DFT results

Mg diffusion along the Σ3(112)[1-10] symmetric tilt GB in fcc Al
functional: DFT (PBEsol)
remark: the same calculation in r2SCAN missed its lab check
migration energy of the Mg–vacancy pair on Al sites along [1-10]: 0.43 eV
migration energy of the Mg–vacancy pair on Al sites along [11-1]: 0.71 eV
Em(Mg_i) along [11-1], interstitial or interstitialcy: 0.88 eV